Calculated properties

At the DFT (PBEsol) level, a V<sub>Si</sub><sup>×</sup> center (site 3 of 3) in AlCa<sub>2</sub>Ni<sub>3</sub>Si<sub>4</sub> (space group P-4m2) (vs. pure elements, 30 atoms/cell) shows a formation energy of 2.00 eV. At the DFT-LDA level, CdHgMgS<sub>3</sub> (space group P3m1) shows a calculated widest gap near the Fermi level of 0.550 eV and a calculated gap between filled and empty levels of 0.550 eV.